Simulation summary

According to HSE06 on r2SCAN geometries, a Ga atom (bonded to 4 O; 3.54 Å from the defect) at an O vacancy with one H 2.1 Å away (charge -1; as H on metal; the missing O was bonded to 3 Ga; the metals nearest to the vacant site are Ga at 1.5 Å, Ga at 1.7 Å, Ga at 2.5 Å, Ga at 3.5 Å and Zn at 3.5 Å) in non-crystalline Ga-Zn oxide of metal composition Ga:Zn = 5:1 (remark: such values missed their lab check; a learned potential made the glass; metals trap two of the electrons) has a quadrupole coupling C_Q of ⁷¹Ga of -13.7 MHz.
At the DFT (r2SCAN) level, a Ga atom (bonded to 4 O; 3.55 Å from the defect) at an O vacancy with one H 6.0 Å away (charge -1; as H on metal; the missing O was bonded to 1 In and 2 Ga; the metals nearest to the vacant site are In at 2.0 Å, Zn at 2.3 Å, Ga at 2.5 Å, Ga at 3.0 Å and In at 3.1 Å) in a-In–Ga–Zn–O with cation ratio In:Ga:Zn = 2:3:1 (remark: such values missed their lab check; a learned potential made the glass; it may ionize in a larger cell; metals trap two of the electrons, and in HSE06 such forms are almost never as stable as charge +1) shows a quadrupole coupling C_Q of ⁷¹Ga of 8.6 MHz and a field-gradient asymmetry η of 0.48.
At the LAK on r2SCAN geometries level, a Ga atom (bonded to 5 O; 2.91 Å from the defect) at an O vacancy holding two H (charge +2; as one H on metal and a hydroxyl; the missing O was bonded to 2 In and 1 Ga; nearest metals Ga at 1.9 Å, In at 2.3 Å, In at 2.4 Å, In at 3.4 Å and Ga at 3.5 Å) in non-crystalline In-Ga oxide of metal composition In:Ga = 1:2 (remark: such values missed their lab check; a learned potential made the glass; includes a lasting rearrangement of the glass; the sign means little, as η is near 1) shows a quadrupole coupling C_Q of ⁷¹Ga of 19.6 MHz.
At the HSE06 on r2SCAN geometries level, a Ga atom (neighbours O at 1.86, 1.87 and 1.88 Å; H at 1.58 Å; nearest metal Ga at 3.03 Å; 1.58 Å from the defect) at an O vacancy holding one H (charge -1; as H on metal; the missing O was bonded to 1 In and 2 Ga; nearest metals Ga at 1.8 Å, Ga at 2.0 Å, In at 2.5 Å, Zn at 3.3 Å and Ga at 3.4 Å) in amorphous In-Ga-Zn oxide (In:Ga:Zn = 1:4:1) (remark: such values missed their lab check; a learned potential made the glass; it may ionize in a larger cell; metals trap two of the electrons, and in HSE06 such forms are almost never as stable as charge +1) shows a quadrupole coupling C_Q of ⁷¹Ga of 21.9 MHz and a field-gradient asymmetry η of 0.32.
At the DFT (r2SCAN) level, a Ga atom (bonded to 4 O; 3.11 Å from the defect) (the higher in coupling of 2 such) at interstitial H (charge -1; as H on metal; nearest metals In at 1.7 Å, Ga at 2.5 Å, Ga at 3.1 Å, Ga at 3.1 Å and In at 3.2 Å) in amorphous In-Ga-Zn oxide (In:Ga:Zn = 1:2:1) (remark: such values missed their lab check; a learned potential made the glass; usually not the lowest form at this charge) shows a quadrupole coupling C_Q of ⁷¹Ga of 18.3 MHz and a field-gradient asymmetry η of 0.24.
According to r2SCAN with semicore states, a Ga atom (bonded to 4 O at 1.83 to 1.89 Å) in amorphous In-Ga oxide (In:Ga = 1:5) (defect-free, quenched sample 8) (remark: such values missed their lab check; a learned potential made the glass) has a quadrupole coupling C_Q of ⁷¹Ga of 31.8 MHz.
At the LAK on r2SCAN geometries level, a Ga atom (bonded to 4 O; 3.37 Å from the defect) at interstitial H (charge +1; as a hydroxyl; nearest metals Ga at 2.4 Å, Ga at 2.4 Å, Ga at 2.6 Å, Ga at 2.7 Å and Ga at 3.4 Å) in Ga₂O₃ (amorphous) (remark: such values missed their lab check; a learned potential made the glass) shows a quadrupole coupling C_Q of ⁷¹Ga of 20.9 MHz.
At the LAK on r2SCAN geometries level, a Ga atom (bonded to 4 O at 1.80 to 1.93 Å) in non-crystalline Ga-Zn oxide of metal composition Ga:Zn = 2:1 (quenched structure 7, no defects) (remark: such values missed their lab check; a learned potential made the glass) shows a quadrupole coupling C_Q of ⁷¹Ga of -17.5 MHz.
At the HSE06 on r2SCAN geometries level, a Ga atom (bonded to 4 O; 3.84 Å from the defect) at an O vacancy with one H 2.9 Å away (charge -1; as H on metal; the missing O was bonded to 1 In, 1 Ga and 2 Zn; the metals nearest to the vacant site are Ga at 1.7 Å, In at 1.9 Å, Zn at 2.2 Å, Zn at 2.3 Å and In at 3.6 Å) in amorphous In-Ga-Zn oxide (In:Ga:Zn = 3:2:1) (remark: such values missed their lab check; a learned potential made the glass; it may ionize in a larger cell; metals trap two of the electrons, and in HSE06 such forms are almost never as stable as charge +1) shows a quadrupole coupling C_Q of ⁷¹Ga of 13.7 MHz.
At the DFT (r2SCAN) level, a Ga atom (bonded to 4 O; 3.07 Å from the defect) at an O vacancy (charge +2; the missing O was bonded to 1 In and 2 Zn; nearest metals Zn at 2.0 Å, Zn at 2.4 Å, In at 2.7 Å, Ga at 3.1 Å and Ga at 3.5 Å) in a-In–Ga–Zn–O with cation ratio In:Ga:Zn = 1:1:2 (remark: such values missed their lab check; a learned potential made the glass) shows a quadrupole coupling C_Q of ⁷¹Ga of 32.3 MHz and a field-gradient asymmetry η of 0.60.
According to HSE06 on r2SCAN geometries, a Ga atom (bonded to 4 O; 3.45 Å from the defect) at an O vacancy holding one H (charge +1; as H on metal; the missing O was bonded to 2 In and 2 Ga; nearest metals Ga at 2.1 Å, In at 2.2 Å, Ga at 2.4 Å, In at 2.9 Å and In at 3.4 Å) in non-crystalline In-Ga oxide of metal composition In:Ga = 1:1 (remark: such values missed their lab check; a learned potential made the glass; the structure isn't a minimum in HSE06) has a quadrupole coupling C_Q of ⁷¹Ga of -21.2 MHz.
According to HSE06 on r2SCAN geometries, a Ga atom (bonded to 4 O; 3.34 Å from the defect) at an O vacancy (charge 0; the missing O was bonded to 1 Ga and 3 Zn; nearest metals Zn at 1.4 Å, Ga at 1.6 Å, Zn at 2.4 Å, Zn at 2.6 Å and Zn at 3.3 Å) in a-In–Ga–Zn–O with cation ratio In:Ga:Zn = 1:3:6 (remark: such values missed their lab check; a learned potential made the glass; includes a lasting rearrangement of the glass) has a quadrupole coupling C_Q of ⁷¹Ga of 16.4 MHz.